Simulation summary

We ran rev-vdW-DF2 on crystalline Ru(C3H9O3P)4H2 (C3H9O3P SMILES: COP(OC)OC) (molecular crystal in the P-1 structure, primitive cell of 6 formula units) and found that its Ru-P bond length (avg.) is 2.280 Å, its shortest intermolecular O···H distance is 2.24 Å, its smallest intermolecular H–H separation is 2.03 Å and its shortest intermolecular C···H distance is 2.68 Å.